First-principles data

| Crystal | Symmetry | System | Method | Remark | Result |
|---|---|---|---|---|---|
| Pt3AgZn2 | P4/mmm | neutral Ag-on-Pt antisite (next to 4 Pt and 8 Zn), 24-atom cell | v2-sregTM | - | density of states within about 0.4 eV of the Fermi energy 0.278 states/eV per atom |
| trigonal SnPt3Se8 | P-3m1 | neutral Pt antisite on the Se site (PtSe) (site 1 of 4), 36-atom supercell | rVV10 | - | density of states within about 0.4 eV of the Fermi energy 0.208 states/eV per atom |
| Sr2Au4AgSn3 | P-4m2 | - | r2SCAN meta-GGA | - | density of states within about 0.4 eV of the Fermi energy 0.362 states/eV per atom |
| 1T-TiTe2 | - | Ir incorporated on the Ti sublattice (IrTi), substituted fraction x = 1/9 | vdW-DF3-opt2 | - | density of states within about 0.4 eV of the Fermi energy 0.474 states/eV per atom |
| monoclinic Cu8Li3Zn3 | C2/m | - | HSE06 hybrid DFT | - | density of states within about 0.4 eV of the Fermi energy 0.228 states/eV per atom |
| orthorhombic Fe2Pt3Ni3 | F222 | neutral Pt monovacancy (VPt) (next to 4 Fe, 6 Ni and 2 Pt), 32-atom supercell | HSE06 hybrid DFT | doubtful: the cells may be in different spin or electronic states, so their differences needn't come from the stated change | density of states within about 0.4 eV of the Fermi energy 0.236 states/eV per atom; degree of spin polarisation around EF -19.27 %; total magnetic moment per cell 44.04 μ_B |
| SrIr2In9 | P6/mmm | neutral In vacancy (10-fold site), 36-atom cell | r2SCAN+D3(BJ)-ATM+SOC | - | density of states within about 0.4 eV of the Fermi energy 0.261 states/eV per atom |
| orthorhombic Sc3CoAl5 | Amm2 | neutral Al monovacancy (VAl) (6-fold site), 36-atom supercell | DFT-LDA | - | density of states within about 0.4 eV of the Fermi energy 0.672 states/eV per atom |